Calculated properties

[PBEsol] TaMo3N4 (R-3m): electronic density of states near the Fermi level (within about 0.2 eV) = 0.658 states/eV per atom
[PBEsol] RuNbO₄ (Cmmm, No. 65), in the VNbO₄ lattice: electronic density of states near the Fermi level (within about 0.2 eV) = 0.540 states/eV per atom, spin polarization P close to the Fermi level = -33.44 %, maximum site-projected spin moment = 0.679 μB
[PBEsol] AgCuCd (Imma, No. 74), -1.5% axial strain in the [001] direction: electronic density of states near the Fermi level (within about 0.2 eV) = 0.341 states/eV per atom, strain-induced change in total energy = 0.547 meV atom⁻¹, σ (uniaxial, tension positive) = -0.656 GPa
[vdW-DF-C09] fcc In: electronic density of states near the Fermi level (within about 0.2 eV) = 0.467 states/eV per atom, mean Fermi velocity ⟨v_F⟩ = 14.24 10⁵ m/s, second-order elastic constant C11 = 39.87 GPa, second-order elastic constant C12 = 40.57 GPa, second-order elastic constant C44 = 10.37 GPa